DFT results

DFT (PBEsol) run on Ag2HfSeO6 (R3, no. 146) (remark: doubtful: the gap is so narrow that the bands may be crossed or inverted) finished: calculated electronic band gap = 0.06 eV
EAM (force field) run on Ti5TaPt6 (Cmmm, no. 65) finished: lowest q = 0 optical phonon frequency ν_opt (minus sign if imaginary) = 61.04 1/cm
B1WC run on NaNbS2 (P-6m2, no. 187), -2% biaxial strain in the (0001) plane finished: calculated electronic band gap = 1.24 eV
DFT (r2SCAN) run on Ag5PdAl9 (R3, no. 146), +3.6% biaxial strain in the (10-10) plane finished: volume per atom = 17.9 Å³/atom
GFN1-xTB (tight binding) run on InGa4AlN6 (P3, no. 143), -1.5% uniaxial strain along [0001], other dimensions held finished: strain energy = 1.762 meV/atom, axial stress under uniaxial loading (tensile positive) = -2.905 GPa
SevenNet-0 (machine-learned potential) run on Cu2HfTe3 (C2/m, no. 12), -2.4% uniaxial strain along [100] finished: strain energy = 2.050 meV/atom, axial stress under uniaxial loading (tensile positive) = -1.073 GPa
PBEsol+DMFT run on Co3Ag4Cu (P2/m, no. 10), +0.5% biaxial strain in the (001) plane finished: largest long-lived d-shell local moment in the paramagnetic state = 1.539 Bohr magnetons, max. instantaneous d moment = 1.820 Bohr magnetons, effective mass enhancement = 6.550
TM run on Sc3P2Bi (P6_3/mmc, no. 194), -4.5% uniaxial strain along [0001], other dimensions held (remark: doubtful: the average over energy may be far from the value at the Fermi level itself, and can even change the other way) finished: DOS near E_F (about ±0.4 eV) = 0.360 states/eV per atom
PET-OMAD-S (machine-learned potential) run on BiSbTe3 (R3m, no. 160) finished: formation enthalpy = -0.01 eV/atom
BEEF-vdW run on GaAl5N5Sb (P3m1), +2.25% biaxial strain in the (0001) plane, other dimensions held finished: DOS near E_F (about ±0.4 eV) = 0.102 states/eV per atom
hybrid DFT (HSE06) run on HfZr7C4O (R3m) finished: volume per atom = 15.5 Å³/atom
r²SCAN+rVV10 run on Cu4Zn3 (Immm, no. 71), at 5 GPa finished: volume per atom = 11.8 Å³/atom